Calculated properties

r2SCAN+rVV10 gives Ca4BiNTe (Cmcm) a mean on site force constant (Ca) of 85 N/m, a mean on site force constant (Bi) of 77 N/m, a mean on site force constant (N) of 124 N/m and a mean on site force constant (Te) of 63 N/m. r²SCAN gives PbDyCuSe3 (Pnma) a mean on site force constant (Pb) of 32 N/m, a mean on site force constant (Dy) of 111 N/m, a mean on site force constant (Cu) of 55 N/m and a mean on site force constant (Se) of 91 N/m. r2SCAN+U predicts that CaNi2TeO6 (R3) has a mean on site force constant (Ca) of 161 N/m, a mean on site force constant (Ni) of 186 N/m, a mean on site force constant (Te) of 708 N/m and a mean on site force constant (O) of 222 N/m. r2SCAN+U+rVV10 predicts that Hg3VS2F6 (C2/m) has a mean on site force constant (Hg) of 133 N/m, a mean on site force constant (V) of 505 N/m, a mean on site force constant (S) of 176 N/m and a mean on site force constant (F) of 118 N/m. r2SCAN+U gives wurtzite CoO a mean on site force constant (Co) of 188 N/m and a mean on site force constant (O) of 199 N/m. r²SCAN gives Li2O2 (P4_2/mnm) a mean on site force constant (Li) of 91 N/m and a mean on site force constant (O) of 200 N/m. r²SCAN gives K2ReH9 (P-62m) a mean on site force constant (K) of 31 N/m, a mean on site force constant (Re) of 1038 N/m and a mean on site force constant (H) of 102 N/m. r²SCAN predicts that SnWO4 (P2_1/c) has a mean on site force constant (Sn) of 114 N/m, a mean on site force constant (W) of 744 N/m and a mean on site force constant (O) of 233 N/m. r²SCAN predicts that AgCr4SnSe8 (F-43m) has a mean on site force constant (Ag) of 58 N/m, a mean on site force constant (Cr) of 153 N/m, a mean on site force constant (Sn) of 130 N/m and a mean on site force constant (Se) of 118 N/m. r²SCAN gives CdZn7Se8 (F-43m) a mean on site force constant (Cd) of 110 N/m, a mean on site force constant (Zn) of 94 N/m and a mean on site force constant (Se) of 136 N/m. r2SCAN+rVV10 predicts that GaGeAsSe (P3m1) has a mean on site force constant (Ga) of 155 N/m, a mean on site force constant (Ge) of 197 N/m, a mean on site force constant (As) of 157 N/m and a mean on site force constant (Se) of 129 N/m. r2SCAN+rVV10 predicts that CsRbZnBr4 (P2_1/m) has a mean on site force constant (Cs) of 21 N/m, a mean on site force constant (Rb) of 27 N/m, a mean on site force constant (Zn) of 117 N/m and a mean on site force constant (Br) of 55 N/m. r²SCAN gives CuMgO2 (Cmme) a mean on site force constant (Cu) of 211 N/m, a mean on site force constant (Mg) of 158 N/m and a mean on site force constant (O) of 171 N/m. r²SCAN predicts that Lu(SeO3)Cl (Pnma) has a mean on site force constant (Lu) of 221 N/m, a mean on site force constant (Se) of 545 N/m, a mean on site force constant (Cl) of 58 N/m and a mean on site force constant (O) of 244 N/m. r²SCAN predicts that Sr2TeF2 (I4/mmm) has a mean on site force constant (Sr) of 95 N/m, a mean on site force constant (Te) of 58 N/m and a mean on site force constant (F) of 73 N/m. r2SCAN+U gives CrTiAsO6 (P-31c) a mean on site force constant (Cr) of 268 N/m, a mean on site force constant (Ti) of 365 N/m, a mean on site force constant (As) of 527 N/m and a mean on site force constant (O) of 256 N/m. r²SCAN predicts that NaBrO3 (P213) has a mean on site force constant (Na) of 43 N/m, a mean on site force constant (Br) of 659 N/m and a mean on site force constant (O) of 218 N/m. r2SCAN+rVV10 gives H3O2 (C2/c) a mean on site force constant (H) of 243 N/m and a mean on site force constant (O) of 486 N/m. r²SCAN predicts that CuCdF4 (I4/mcm) has a mean on site force constant (Cu) of 254 N/m, a mean on site force constant (Cd) of 147 N/m and a mean on site force constant (F) of 114 N/m. r2SCAN+rVV10 predicts that Sb2S3 (P2_1/c) has a mean on site force constant (Sb) of 147 N/m and a mean on site force constant (S) of 107 N/m. r²SCAN predicts that NaIO3 (Pnma) has a mean on site force constant (Na) of 53 N/m, a mean on site force constant (I) of 633 N/m and a mean on site force constant (O) of 215 N/m. r²SCAN gives Sc2S3 (C2/m) a mean on site force constant (Sc) of 137 N/m and a mean on site force constant (S) of 120 N/m. r²SCAN predicts that CsCl-type LaIn (Pm-3m) has a mean on site force constant (La) of 72 N/m and a mean on site force constant (In) of 55 N/m. r2SCAN+rVV10 predicts that CaZn(TeO3)2 (C2/c) has a mean on site force constant (Ca) of 124 N/m, a mean on site force constant (Zn) of 200 N/m, a mean on site force constant (Te) of 521 N/m and a mean on site force constant (O) of 218 N/m.